CHCH(O)CHC on Ru(0001) / rev-vdW-DF2 / nearest-neighbour C_ads–Ru_surf distance 2.00 Å / nearest-neighbour O_ads–Ru_surf distance 2.04 Å / longest carbon-carbon bond length in the adsorbate 1.56 Å / longest C–H bond in the adsorbed species 1.12 Å / d(C–O) in the adsorbate 1.49 Å
CHCHCHCC adsorbed on Al-terminated RuAl(100) precovered with 5.6 Cl per nm², 1.07 nm² cell / rev-vdW-DF2 (remark: the surface itself rearranges; the search may have missed a lower arrangement of the layer) / nearest-neighbour C_ads–Ru_surf distance 1.91 Å / nearest-neighbour C_ads–Al_surf distance 2.04 Å / longest carbon-carbon bond length in the adsorbate 1.51 Å / d(C–H) in the adsorbate 1.10 Å
HCHO adsorption on Ru/Si-terminated CsCl-type RuSi(110) / rev-vdW-DF2 / nearest-neighbour C_ads–Ru_surf distance 2.20 Å / nearest-neighbour C_ads–Si_surf distance 2.42 Å / nearest-neighbour O_ads–Si_surf distance 1.69 Å / d(C–H) in the adsorbate 1.10 Å / d(C–O) in the adsorbate 1.44 Å